Calculated properties

monoclinic Pd3Pt3Si2Ge in Pm
functional: r2SCAN
D(E) averaged from about 0.4 eV below to about 0.4 eV above E_F: 0.194 states/eV per atom
E_mix (ref. PdPtGe and PdPtSi, both P1): -10.72 meV/atom

PbSO3, 2D slab
functional: PBEsol
CBM depth below vacuum: 2.01 eV

monoclinic ordered GeS0.5Se0.5 in P21/m
functional: LDA
hole effective mass (harmonic mean over directions): 0.458 m_0

cubic Ca3MgF8 in Pm-3m
functional: mBJ
calculated band gap E_g: 9.85 eV

orthorhombic Fe3Co2Ni(010) slab in Cmmm, 17.5 Å thick
functional: PBE
surface energy σ: 2.32 J m-2

orthorhombic SiP2 in Pbam, neutral missing Si atom (VSi) (site 2 of 2), 48 atoms per supercell
functional: PBE+D3(BJ)
remark: doubtful: the moment doesn't fit the electron count, so bands are partly filled on this k-mesh
net spin magnetization integrated over the cell: 0.673 Bohr magnetons
largest atomic spin magnetic moment: 0.087 Bohr magnetons

beta-Si3N4 in P63/m
functional: mBJ
calculated band gap E_g: 5.79 eV
experiment: Si3N4 (amorphous): band gap 5.0 eV (stoichiometric)

tetragonal MgO(100) slab in P42/mnm, 13.9 Å thick
functional: HSE06@PBE
calculated band gap E_g: 4.50 eV
experiment: bulk MgO (Fm-3m): band gap 7.77 eV

monoclinic ordered Hf0.5Ti0.5Ge(010) slab in P21/m, 5.7 Å thick
functional: PET-OMAD-S (machine-learned potential)
surface energy σ: 1.65 J m-2

monoclinic ordered Ge0.5Si0.5O2 in P21
functional: PBE
volume per atom: 16.0 Å³ per atom

Si, As at a substitutional site (AsSi), site fraction 1/54
functional: SCC-DFTB (tight binding)
calculated max. energy gap near E_F: 1.039 eV
calculated energy gap between occupied and unoccupied states: 0.000 eV
experiment: undoped Si (diamond structure, Fd-3m): band gap 1.12 eV

cubic Hg3Te2Br2 in I213, neutral missing Br atom (VBr), 28 atoms per supercell
functional: LDA
calculated max. energy gap near E_F: 1.638 eV
calculated energy gap between occupied and unoccupied states: 0.000 eV
experiment: undoped Hg3Te2Br2 (cubic, I213): band gap 2.7 eV

monoclinic Co3NiSi2 in Pm
functional: r2SCAN
average distance d_avg from Si to the 10 nearest atoms: 2.394 angstrom

hexagonal LaY in P-6m2
functional: LDA
lowest optical-branch frequency at the BZ center (negative for an imaginary mode): 49.99 cm⁻¹

monoclinic ordered Ga0.6Al0.4P in Cm
functional: HSE06@PBE
calculated band gap E_g: 2.17 eV

monoclinic AlBN2 in Pm, neutral interstitial N (N_i), 32-atom simulation cell, with respect to the elemental phases
functional: PBEsol
formation energy: 1.95 eV